We ran HSE on a Pd dopant on a Si site in zinc-blende Si0.5Ge0.5 (ordered alloy, total magnetic moment 1 μB for q = -1 and 0 μB for q = -2) (remark: the spin is unsure; from an extrapolated curve; such barriers missed their lab check, and real ones can be far lower) and found that its classical activation energy for hole capture at charge -2, from the CC diagram is 1.18 eV. We ran LC-ωPBE-D3(BJ)/SMD//B3LYP-D4 on B-O bond cleavage in B(OH)2-OSi(OH)3 (a borosilicate glass cluster model) by HF with H3O⁺ in aqueous solution (extra explicit H2O: 3, etchant: 1 mol/L, preassociated, mechanism: associative) (remark: this method missed its lab check) and found that its ΔG‡ at 25 °C (maximum rise in G from the reactants or any prior minimum) is 51.6 kJ/mol and its log₁₀(k_TST/s⁻¹) per bond (25 °C, [preassociated etchant] = 1 M) is 3.8. We ran HSE06 (relaxed in HSE06) on the N-for-O substitution in amorphous In-Ga oxide with 1 In to every 5 Ga (3-fold O site, pre-defect distances 1.83/1.85 Å to Ga and 2.13 Å to In) (remark: a learned potential made the glass; not checked against measurements, and a related check on crystals missed; the RPA puts such levels lower in energy; one site in one model) and found that its (+1/-1) CTL below the CBM is 1.44 eV. When perovskite-type SrTiO3 in which zirconium replaces 1 of the titanium atoms in 4 formula units ((111) film at -2% biaxial strain, space group P1, pseudocubic axes a ≤ b ≤ c, single domain at 0 K and fixed strain) is calculated with r2SCAN+rVV10 with PBEsol's Born charges and ε∞ (remark: this method missed its lab check; for one orientation of the dopants; seems to include a switch that may be irreversible; the cell is polar, so this may be a frozen ferroelectric's response; r2SCAN+rVV10 missed a lab check of how strain shifts anatase's soft mode; omits the quantum motion that keeps real SrTiO3 non-polar), the induced polarization along the film normal at E = 1 MV/cm (softer bias polarity) is 27.73 μC/cm2 and the volumetric energy storage density (ESD) at 1 MV/cm across the film thickness in the softer bias polarity is 3.64 J/cm³. We ran transition-state theory on rev-vdW-DF2//r2SCAN+rVV10 on the reaction [C5H14NSi]* + Hf(NEtMe)4 → NEtMe* + [C5H14NSi]Hf(NEtMe)3* (Hf(NEtMe)4 = tetrakis(ethylmethylamido)hafnium) at a full inhibitor layer of (dimethylamino)trimethylsilane (bound by SiMe3(NMe2) → SiC5H14N* + ½ H2; 2.0 per nm²) on bare W(110) (1.48 nm² cell, gas at 10 Pa) (remark: not checked against measurements; from a constrained structure, not a true saddle; its electronic state is in doubt; with estimated vibrations) and found that its base-10 logarithm of the unimolecular rate constant from the adsorbed state in s⁻¹ at 250 °C is -14.5. We ran HSE on an O atom (bonded to 3 Si at 1.72 to 1.81 Å; 4.6 Å from the defect's centre; 3.0 Å into the amorphous SiO2 from the interface at the Ga face (0001) of GaN) at an O vacancy (charge +2; 1.2 Å into the amorphous SiO2 from the interface at the Ga face (0001) of GaN) in a stack of SiO2 on the polar faces of GaN (remark: one small model of the interface; atoms move off their sites) and found that its ground-state intrinsic atomic orbital charge q_IAO of O is -0.85 e. We ran rev-vdW-DF2 on Al(N(CH3)2)3Br adsorbed on Al-terminated Al3Ta(110) (remark: this method missed its lab check) and found that its reaction energy of formation from solid aluminum and the gases HBr, CH4, NH3 and H2 is 0.70 eV. We ran r²SCAN on an O–H defect pair (O_i–H_i) in low quartz (SiO2) (net charge -1 e) (remark: such values missed their lab check) and found that its initial-state O 1s core-level binding energy shift relative to the pristine crystal for an atom 0.6 Å from the defect center is -2.09 eV, its initial-state O 1s core-level binding energy shift relative to the pristine crystal for an atom 1.7 Å from the defect center is -2.49 eV, its initial-state O 1s core-level binding energy shift relative to the pristine crystal for an atom 2.5 Å from the defect center is -2.22 eV, its initial-state O 1s core-level binding energy shift relative to the pristine crystal for an atom 2.6 Å from the defect center is -1.65 eV, its initial-state O 1s ΔBE referenced to the defect-free host (1 atom, distance to defect center 2.7 Å, algebraic minimum over 2 nonequivalent sites at that distance) is -1.95 eV and its initial-state O 1s core-level binding energy shift relative to the pristine crystal for an atom 2.7 Å from the defect center (higher value of 2 inequivalent site types at that distance) is -1.01 eV. When thermal-mode ALD of NiAl, step 1 Ni(CH2CHCH2)2, step 2 Al(CH3)2Cl, step 3 H2, on the NiAl(110) growth surface with both Al and Ni in the terminating layer (doses: 10 Pa for 2 s then 100 Pa for 10 s then 100 Pa for 10 s, with 5 s purges) is calculated with a mean-field microkinetic model on r2SCAN+rVV10//rev-vdW-DF2 (worse than guessing on published processes) (remark: this model missed its lab check; growth from the precursor alone may be false; the model has no sink for the precursor's carbon, so any that stays limits growth; no growth of NiAl, with solid C favoured; that may be false, as this functional puts deposition too far uphill; not yet steady), the net growth per cycle (GPC) of Al at 100 °C is 0.00 atoms/nm² and the net growth per cycle (GPC) of Ni at 100 °C is 0.020 atoms/nm². When hydrogen transfer from adsorbed CNH2 to the Si-terminated (10-11) surface of hexagonal MoSi2 to form adsorbed CNH is calculated with rev-vdW-DF2 (remark: the barrier may be too low, as DFT didn't follow the whole path), the N–H distance in the transition state, breaking bond is 1.49 Å, the transition-state imaginary-mode wavenumber with immobile slab atoms, sign dropped is 927 cm⁻¹, the net Bader charge on the adsorbate in the activated complex is -1.64 e and the zero-point energy correction to the forward activation energy is -0.20 eV. We ran scalar-relativistic Hartree-Fock on a free pair of neutral germanium and cesium atoms (lowest-lying state found, measured from the free-atom dissociation limit) (remark: not checked against measurements) and found that its pair potential V(r) at r = 0.7 Å is 853.9 eV, its pair potential V(r) at r = 0.8 Å is 521.5 eV, its pair potential V(r) at r = 0.9 Å is 324.0 eV, its pair potential V(r) at r = 1 Å is 209.4 eV, its pair potential V(r) at r = 1.1 Å is 140.7 eV and its pair potential V(r) at r = 1.2 Å is 97.16 eV. When vacancy-compensated Ga-doped Pca2₁ Hf0.5Zr0.5O2, Ga on 6.25% of cation sites and vacancies on 1.56% of O sites ((001) epitaxial film, +1% biaxial strain, alloy modeled by one Hf15Zr15Ga2O63 SQS) is calculated with HSE06 on r2SCAN+rVV10 geometries (remark: not checked against measurements), the theoretical bandgap energy (counting any defect levels) is 5.07 eV. We ran B2GP-PLYP-D3(BJ)//ωB97X-D3(BJ) on the gas-phase ion-pair formation e⁻ + MeCp → C5H4⁻ (SMILES [C]1C=CC=C1) + CH3⁺ + e⁻ (parent molecule: methylcyclopentadienyl radical) (remark: not checked against measurements) and found that its Eth (thermochemical, 0 K) is 12.46 eV. When the gas-phase reaction TaEt5 + HF → TaEt4F + C2H6 is calculated with ωB97M(2)//PBE0-D3(BJ) (remark: not checked against measurements; the reactants first form a complex; the barrier from the reactants' complex may be much higher), the enthalpy of activation at 298 K (one step, relative to separated reactants) is -7.0 kJ/mol. We ran GGA-PBEsol on anatase TiO2 with 2 Lu for Ti and 1 O vacancy in 16 formula units (lowest arrangement found, stress-free, space group P1, the ideal anatase cell's axes a ≤ b, single domain at 0 K and fixed strain) (remark: the same calculation in r2SCAN+rVV10 missed its lab check; functionals disagree on whether it's polar; seems to include a switch that may be irreversible; the cell is polar, so this may be a frozen ferroelectric's response) and found that its relative permittivity εr in the a direction from the D–E chord between ±1 MV/cm is 72.7, its induced polarization along the a axis at 1 MV/cm for the stiffer field polarity is 4.65 μC/cm2, its dielectric energy density under 1 MV/cm applied in the less polarizable sense along a is 2.19 J/cm³, its P_ind at 1 MV/cm along the more polarizable of +a and −a is 8.05 μC/cm2 and its volumetric energy density on charging to 1 MV cm⁻¹ in the dielectrically softer sense along a is 2.30 J/cm³. We ran rev-vdW-DF2 on the reaction Al(CH3)2Br* → Al(CH3)2* + Br* on Al-terminated γ-TiAl(110) (remark: this method missed its lab check; the top lies below the separated reactants or products) and found that its activation energy from the adsorbed reactant is 0.10 eV and its TS energy vs. gas-phase reactant is -1.25 eV. We ran PBE0-D3(BJ) on the gas-phase reaction Zr(OtBu)4 → Zr(OH)(OtBu)3 + Me2C=CH2 (remark: not checked against measurements) and found that its ΔH‡_298K for a single step is 245.9 kJ/mol and its Δ‡S (one step, 298 K, 1 bar) is -14 J/(mol K). When missing O atom near the interface of amorphous HfO2 with amorphous InGaZn4O7 (a-InGaZn4O7 side, 5.1 Å from interface 2, local coordination 2 Ga + 2 Zn) is calculated with HSE (remark: one site in one model; one charge is only metastable; the glass itself may hold the carrier; the defect moves or rebonds away from this site; a lower structure may be missing; this method missed its lab check; includes rebonding), the ΔQ between the relaxed geometries of charge states +2 and 0 is 17.4 amu^½ Å. We ran B2GP-PLYP-D3(BJ)//ωB97X-D3(BJ) on the gas-phase dissociative ionization e⁻ + Ge(tBu)Cl3 → GeCl3⁺ + tBu + 2 e⁻ (remark: not checked against measurements) and found that its Eth (thermochemical, 0 K) is 11.65 eV. We ran r2SCAN with HSE06 band edges on a Cr dopant on a Si site in zinc-blende SiC (remark: this method missed its lab check) and found that its lowest stable charge state q is 0.00 e. When KRh2As2 (#139) (r2SCAN lattice parameters and atomic positions) is calculated with HSE, the ρλ along the a axis at constant λ is 18.9 ×10⁻¹⁶ Ω m², the (ρ₀λ)_c, constant mean free path is 128 ×10⁻¹⁶ Ω m² and the constant-mean-free-path ρλ (harmonic mean over the three principal axes) is 26.5 ×10⁻¹⁶ Ω m². We ran scalar-relativistic r2SCAN on a free pair of neutral chlorine and mercury atoms (for the lowest state found, signed by the polarity of the mercury end) and found that its dipole moment μ at an interatomic distance of 0.7 Å is -1.22 D, its dipole moment μ at an interatomic distance of 0.8 Å is 0.08 D, its dipole moment μ at an interatomic distance of 0.9 Å is 0.40 D, its dipole moment μ at an interatomic distance of 1 Å is 0.29 D, its dipole moment μ at an interatomic distance of 1.1 Å is 0.10 D and its dipole moment μ at an interatomic distance of 1.2 Å is -0.09 D. When the band of the Ge-Si stretch of SiH3 bonded to Ge (mixed with the motion of the slab's own bonds; one mode per cell) at the reacting site after the step SiH3Cl(g) → SiH3* + Cl* (at the two atoms of one dimer (bare Ge and bare Ge)) on otherwise H-covered Si(001)-2×1 (2.4 nm² cell) is calculated with GGA-PBEsol (remark: not checked against measurements; the product may have lower forms), the IR intensity per cell with the field normal to the surface is 0.1 km/mol. When the reaction Ni(EtCp)* → Ni(cyclo[C(CHCH3)CHCHCHCH])* + H* on Ni(111) is calculated with r2SCAN+rVV10//rev-vdW-DF2 (remark: this method puts whole depositions too far uphill), the reaction energy at infinite separation of the adsorbed species is 0.04 eV.